TASK run on stack of SiO2 on the polar faces of Al0.25Ga0.75N, interface 1, the metal face, (0001), of Al0.25Ga0.75N against SiO2 (remark: one small model of the interface; the same calculation in HSE06 missed its lab check) finished: VBO, Al0.25Ga0.75N relative to a-SiO2, Ev(Al0.25Ga0.75N) − Ev(a-SiO2) = 0.90 eV, conduction band edge offset between Al0.25Ga0.75N and amorphous SiO2 (positive when the Al0.25Ga0.75N edge is lower) = 3.92 eV
scalar-relativistic PBE0 run on isolated system of one neutral bromine atom and one neutral indium atom, energies in the center-of-mass system, collision at zero impact parameter, lowest state found (remark: not checked against measurements) finished: distance of closest approach r0 at E = 1000 eV = 0.667 Å, distance of closest approach r0 at E = 3000 eV = 0.4716 Å
r²SCAN+rVV10 run on amorphous Ta2O5 with 4.7 OH/nm², reaction BuSH → SBu* + H* (by S-H scission; BuSH = butanethiol), simulation cell cross-section 1.27 nm² (remark: one patch of a glass that a learned potential made; the slab has a lower form) finished: dTS(H–O) of the bond formed in the reaction = 1.21 Å, dTS(S–Ta) of the bond formed in the reaction = 2.64 Å, dTS(S–H) of the bond cleaved in the reaction = 1.65 Å, lower bound on the saddle-point imaginary frequency = 909 1/cm
hybrid DFT (HSE06) run on N on O's site in amorphous In-Ga oxide (In:Ga = 3:1), at an O site originally bonded to Ga at 1.93 Å, In at 2.14 Å, In at 2.16 Å, In at 2.27 Å (remark: a learned potential made the glass; not checked against measurements, and a related check on crystals missed; the RPA puts such levels lower in energy; one site in one model) finished: (+1/-1) defect level below the bottom of the conduction band = 0.60 eV
ωB97M-V/SMD//B3LYP-D4 run on second transition state in the aqueous cleavage of the Si-Si bond of SiH2(OH)-Si(GeH3)3 (a cluster model of SiGe) by F⁻, 3 further explicit waters, etchant at 1 mol/L, associative path; at this point: Si-Si breaks finished: Si(central)–Si(leaving) Wiberg index = 0.23, IAO charge on the central Si atom = 1.36 e, q_IAO(leaving Si) = -0.33 e
transition-state theory on rev-vdW-DF2//r²SCAN+rVV10 run on amorphous Si3N4 with 4.3 NH2 and 4.3 NH per nm², reaction [C6H4N3]* + MoCl5 → Cl* + [C6H4N3]MoCl4 at a full inhibitor layer of benzotriazole (bound by benzotriazole + NH2* → C6H4N3* + NH3; 3.4 per nm²), less one molecule per cell,, 1.16 nm² cell, gas at 10 Pa (remark: not checked against measurements; its edge-sharing tetrahedra may be unusually reactive; one patch of a glass that a learned potential made; the slab has a lower form; with estimated vibrations) finished: log10 of the net rate per site in s⁻¹ at 250 °C, ignoring competing reactions = -1.5, log10 of the net rate per site in s⁻¹ at 400 °C, ignoring competing reactions = -1.6, log10 of the net rate per site in s⁻¹ at 550 °C, ignoring competing reactions = -1.7
binary-encounter-Bethe (BEB) theory on Hartree-Fock orbitals with an ωB97M-V threshold run on gaseous NbI5, name: niobium pentaiodide (remark: not checked against measurements; its ionization threshold is unsure; Hartree-Fock's electronic state may differ from DFT's) finished: total electron-impact ionization cross section at the peak = 29.8 Å², electron energy at the ionization cross section maximum = 55 eV
PBE0-D3(BJ) run on gaseous GeMe3(iPr-amd), iPr-amd: N,N'-diisopropylacetamidinato finished: electric dipole moment = 1.89 D, ε_HOMO = -5.85 eV, computed frontier orbital energy gap = 5.56 eV, ZPE = 933.1 kJ/mol, standard-state entropy at 298 K = 609 J/(mol K), calculated harmonic wavenumber of the strongest IR absorption band = 1696 1/cm
HSE06 (relaxed in HSE06) run on O-vacancy defect in amorphous In2O3, 180-atom cell, configuration 3 (remark: a learned potential made the glass; not checked against measurements; the RPA puts such levels lower in energy) finished: energy separation EC − ET for the +2/0 transition between the lowest-energy sites of the two charge states = -0.54 eV
PBE0-D3(BJ) on r²SCAN+rVV10 geometries run on Si4O5N2 (amorphous), reaction Si-N + HF → Si-F + H-N of one molecule with one Si-N bond, attack on Si bonded to 3 N and 1 O, cleaving one 1.62 Å bond to N that bridges 2 Si at 142°, site chosen for low TS energy (remark: the same calculation in r2SCAN+rVV10 missed its lab check on reaction energies; a learned potential made the glass; the attacked bond doesn't fully break) finished: ΔrE relative to the infinitely separated molecule and glass, negative if exoergic = -1.91 eV
hybrid DFT (HSE06) run on TlCu6S4 [I4/mmm], r2SCAN structure finished: ballistic conductance per unit area across the (001) plane = 0.0884 ×10¹⁵ S/m², ballistic conductance per unit area across the (100) plane = 0.251 ×10¹⁵ S/m², ballistic conductance per unit area across the (110) plane = 0.220 ×10¹⁵ S/m², ballistic conductance per unit area across the (101) plane = 0.249 ×10¹⁵ S/m², ballistic conductance per unit area across the (111) plane = 0.219 ×10¹⁵ S/m²
PBEsol + Boltzmann transport with a constant relaxation time run on Co2HfSi2 [I4/mmm], r2SCAN-optimized geometry (remark: the same calculation in r2SCAN missed its lab check on Hall coefficients for a constant mean free path; a component's sign depends on the scattering that is assumed) finished: 295 K ordinary Hall coeff. (low field, B along a, − for electrons, + for holes) = 1.44 ×10⁻¹⁰ m³/C, ordinary Hall coefficient R0 in the low-field limit (T = 295 K, H ∥ c, negative for electrons) = 1.67 ×10⁻¹⁰ m³/C, low-field ordinary Hall constant at 295 K, averaged over field directions (positive if hole-like) = 1.52 ×10⁻¹⁰ m³/C
PBEsol ΔSCF on r²SCAN+rVV10 geometries run on bare Mo(110), O atom (bonded to 3 Mo of the surface) of reacted MeSO3H (split into CH3OS (on Mo), O (on Mo) and OH (on Mo)), coverage 0.89 per nm² (remark: not checked against measurements; other products may be lower) finished: core-level O 1s binding-energy shift (relative to O bonded to S in gaseous MeSO3H, after adding the adsorbate-free surface's work function) = -3.31 eV
r²SCAN (VASP) run on Si [Fd-3m], Sc_Si at the (111) intrinsic stacking fault, in the q = -1 charge state (remark: not checked against measurements) finished: segregation energy at the site closest to the fault plane (negative = bound) = -0.160 eV
LAK on r²SCAN geometries run on a-InGaZnO4 at a low density of 4.75 g/cm³, O atom (of a hydroxyl; neighbours Ga at 1.85 Å (which has 4 O), In at 2.22 Å (5 O); H at 0.983 Å; 0.98 Å from the defect) at interstitial H (charge -1; as a hydroxyl; nearest metals Ga at 2.3 Å, In at 2.6 Å, Zn at 3.0 Å, Ga at 3.1 Å and In at 3.1 Å) (remark: such values missed their lab check; a learned potential made the glass; metals trap two of the electrons, and in HSE06 such forms are almost never as stable as charge +1; the sign means little, as η is near 1) finished: ¹⁷O quadrupolar coupling constant C_Q = 6.15 MHz, electric-field-gradient (EFG) asymmetry η = 0.93
RPBE-D3//r²SCAN+rVV10 run on AlCl3 on bare tetragonal rutile GeO2(110), coverage 0.93 × 10¹⁴ cm⁻², molecular state (remark: not checked against measurements; depends on the slab's thickness; counts from the monomer, though the vapour can be largely dimers) finished: Ead (negative values indicate attraction to the surface) = -2.00 eV
ωB97M-V//ωB97X-D3(BJ) run on the gas-phase dissociation InH(NMe2)2⁻ → In(NMe2)2⁻ + H (remark: not checked against measurements) finished: energy of dissociation at 0 K = 1.54 eV
DFT (LDA) run on a 3-layer stack of MoS2 in AbA BcB CaC stacking, sites lettered from the bottom, anions in capitals, in an applied vertical field D/ε0, positive upward, atoms held fixed, steps are vacuum above minus below, without the applied field's own drop (remark: not checked against measurements) finished: dipole potential step at E_ext = -2 V/nm = -3290.7 mV, dipole potential step at E_ext = -1 V/nm = -1728.0 mV, dipole potential step at E_ext = -0.4 V/nm = -792.1 mV, dipole potential step at E_ext = 0 V/nm = -168.0 mV, dipole potential step at E_ext = 0.4 V/nm = 455.9 mV, dipole potential step at E_ext = 1 V/nm = 1391.9 mV
rev-vdW-DF2 run on Cu(CH3CH(CH2)CH3) adsorbed on Al-terminated θ-CuAl2(001) (remark: this method missed its lab check) finished: formation energy E_f with respect to solid copper and gaseous CH4 and H2 = 2.43 eV
r²SCAN on r²SCAN+rVV10 geometries run on Ru(0001) with 1 ML of H in fcc sites, C atom (in C6H19N2Si, which has no bond to the surface; bonded to 3 H and Si; C-Si 1.84 Å) of reacted SiMe2(NMe2)2 (turned into C6H19N2Si (with H from the slab, with no bond to the surface)), coverage = 0.99/nm2 (remark: other products may be lower; the hole is probably overscreened in this small cell; a charge-transfer final state, so the main line may lie higher) finished: QTAIM charge of C in the presence of the core hole, including the hole's charge = -1.49 e, gain in QTAIM electron population of the adsorbate due to the core hole (exaggerates the charge transfer) = 0.48
DFT (r2SCAN) run on Pt2Si [I4/mmm], N interstitial defect (remark: not checked against measurements) finished: E_f − E_f,min for N sites, Pt-rich limit bounded by zero native defect formation energy = 0.14 eV, E_f − E_f,min for N sites, Si-rich limit bounded by zero native defect formation energy = 1.67 eV, relative formation energy of N (most stable site = 0) at chemical potentials midway between the two limits = 0.90 eV
rev-vdW-DF2//r²SCAN+rVV10 run on β-ZrF4(100) plus one ZrF4 formula unit, reaction Zr(hfac)* + 3 F* → ZrF3(hfac)(g) at the added Zr atom (originally bonded to 6 F), 1.54 nm^2 surface supercell (remark: not checked against measurements) finished: energy to desorb the etch product = 1.73 eV
HSE06 (partly with r²SCAN force constants) + T-matrix and Boltzmann transport run on zinc-blende GaSb [F-43m], B on Ga's site, neutral, 1e20 defects/cm³ (remark: the same calculation in r2SCAN missed its lab check) finished: mean phonon-defect scattering rate at 0.5 THz (mass perturbation only) = 0.011 ns⁻¹, mean phonon-defect scattering rate at 1 THz (mass perturbation only) = 0.22 ns⁻¹, mean phonon-defect scattering rate at 1.5 THz (mass perturbation only) = 2.4 ns⁻¹, mean phonon-defect scattering rate at 2 THz (mass perturbation only) = 14 ns⁻¹, mean phonon-defect scattering rate at 3 THz (mass perturbation only) = 17 ns⁻¹
DFT (r2SCAN) run on 4H polytype of SiC (P6₃mc) with gallium substituted for 2.78% of its carbon atoms (1.3×10²¹ dopants per cm³), neutral dopants periodically arranged on hexagonal sites (4 Si neighbors, symmetry 3m), undoped lattice constants from r2SCAN, SOC omitted (remark: not checked against measurements; another form is close in energy, and other methods may prefer it) finished: CBM energy of the doped crystal relative to the pristine CBM, after alignment at the host cores = 0.006 eV, unfolded spectral weight of the conduction band minimum = 94 %, Ga character at the bottom of the conduction band = 4.1 %, minority-spin CBM minus majority-spin CBM = 0.012 eV
r²SCAN+rVV10 run on SiH2Cl2 on hydroxylated hexagonal La2O3(0001) at 10.0 OH nm⁻², coverage 0.83 × 10¹⁴ cm⁻², molecular state (remark: partly dissociated, with a bond stretched by over 18%; one of several forms of this termination; the surface is metastable, as it has a lower form; at best metastable, as a reacted form is lower in r2SCAN+rVV10; a bond of the surface opens) finished: shortest bond from adsorbate Cl to surface La = 3.08 Å, shortest bond from adsorbate Si to surface O = 1.64 Å, minimum H-bond length, surface O-H···Cl (H···acceptor distance) = 2.37 Å, largest Si-Cl bond length change upon adsorption = 0.413 Å, largest Si-H bond length change upon adsorption = -0.005 Å
DFT (r2SCAN) run on wurtzite AlN containing 8.33 at.% neodymium relative to total cations, cell and ions relaxed to zero stress, single Al44Nd4N48 SQS cell (remark: the same calculation in r2SCAN+rVV10 missed its lab check) finished: electromechanical coupling factor kt² = 6.3 %
r²SCAN+rVV10 run on Hf0.5Zr0.5O2 in the polar orthorhombic Pca2_1 structure with Al replacing 3.12% and Sc replacing 3.12% of the cations, charge-balanced by vacancies on 1.56% of the O sites, 0 GPa, Hf15Zr15AlScO63 quasirandom supercell, single configuration, single domain, 1-axis on the long axis, 3-axis on the polarization vector as defined from cubic fluorite (remark: not checked against measurements) finished: elastic tensor component C44 = 84 GPa, elastic tensor component C55 = 79 GPa, elastic tensor component C66 = 117 GPa
r²SCAN+rVV10//rev-vdW-DF2 run on loss of one I atom from adsorbed CH3I to the surface, forming CH3* and I*, on Si-terminated Mo3Si(110) (remark: the same calculation in rev-vdW-DF2 missed its lab check) finished: activation barrier relative to the adsorbed reactant = 0.85 eV, ETS relative to the gas-phase reactant = 0.04 eV
transition-state theory on r²SCAN+rVV10 run on clean AlN (10-10) facet, reaction Si (adatom) + Al (top layer) → Si (top layer) + Al (adatom) (an adatom's exchange into the top layer), periodic surface cell, 1.23 nm² (remark: not checked against measurements) finished: log10 of the rate constant in s⁻¹ at 1100 °C = 6.8, log10 of the rate constant in s⁻¹ at 1350 °C = 7.7, log10 of the rate constant in s⁻¹ at 1600 °C = 8.3
LAK on r²SCAN geometries run on non-crystalline In–Ga–Zn oxide with [In]:[Ga]:[Zn] = 10:1:1, O atom (bonded to 4 In; 2.73 Å from the defect) at interstitial H (charge -1; as H on metal; nearest metals In at 2.0 Å, In at 2.0 Å, In at 2.5 Å, In at 3.0 Å and Zn at 3.1 Å) (remark: such values missed their lab check; a learned potential made the glass; usually not the lowest form at this charge) finished: ¹⁷O quadrupolar coupling constant C_Q = 2.80 MHz
transition-state theory with Eckart tunneling on PBE0-D3(BJ)//ωB97X-D3(BJ) run on the gas-phase ligand exchange In(CH3)3 + SiH2Cl2 → InH(CH3)2 + SiHCl2CH3 (remark: not checked against measurements) finished: common logarithm of the high-pressure limiting rate coefficient in cm³ molecule⁻¹ s⁻¹ at 100 °C = -25.6, common logarithm of the high-pressure limiting rate coefficient in cm³ molecule⁻¹ s⁻¹ at 200 °C = -23.6, common logarithm of the high-pressure limiting rate coefficient in cm³ molecule⁻¹ s⁻¹ at 300 °C = -22.2, common logarithm of the high-pressure limiting rate coefficient in cm³ molecule⁻¹ s⁻¹ at 400 °C = -21.2
r²SCAN with HSE06 band edges run on ordered Sc0.125Al0.875N [Cm], Mo atom occupying a Sc lattice site, chemically ordered alloy, elemental reservoirs (Δμi = 0 for all species) (remark: not checked against measurements) finished: formation energy for EF in the middle of the band gap = 4.10 eV, equilibrium charge state for a mid-gap Fermi level = 1 e